Computed values

[r2SCAN+rVV10] KRbI₂Br₄ in No. 2: density = 3.90 g/cm³, cohesive energy = 2.35 eV/atom
[r2SCAN+rVV10] Ba₂Na₅O in No. 119: density = 2.18 g/cm³, cohesive energy = 2.29 eV/atom